First-principles data

According to r2SCAN meta-GGA, the (130) surface plane of RbAu4Sn5 (I-4) has a γ_surf of 0.42 J/m^2.
At the r2SCAN meta-GGA level, the (001) surface plane of Ni9Sn2Bi2 (I4mm) shows a γ_surf of 0.23 J/m^2.
According to r2SCAN meta-GGA, the (001) surface plane of ScVSi (P4/nmm) has a γ_surf of 1.12 J/m^2.
At the r2SCAN+rVV10 level, the (111) surface plane of Sc3AlH (Pm-3m) shows a γ_surf of 1.34 J/m^2.
At the r2SCAN+D4 level, the (0001) surface plane of TiNF (titanium nitride fluoride) (R-3m) shows a γ_surf of 0.08 J/m^2.
According to r2SCAN meta-GGA, the (0001) surface plane of Ba2SrPd2 (R-3) has a γ_surf of 0.49 J/m^2.
At the r2SCAN meta-GGA level, the (111) surface plane of HfNF (Fdd2) (another termination) (remark: may be polar) shows a γ_surf of 1.89 J/m^2.
At the r2SCAN+rVV10 level, the (100) surface of LiZnVS4 (I-4) shows a γ_surf of 0.38 J/m^2.
According to DFT (PBE), the (100) surface of RhBe (Pm-3m) has a γ_surf of 2.31 J/m^2.
According to r2SCAN meta-GGA, the (331) surface plane of cubic yttrium oxyfluoride (F-43m) has a γ_surf of 1.06 J/m^2.
At the r2SCAN meta-GGA level, the (001) surface plane of ThGeTe (P4/nmm) shows a γ_surf of 0.23 J/m^2.
According to r2SCAN+rVV10, the (311) surface of ThO (Fm-3m) has a γ_surf of 1.60 J/m^2.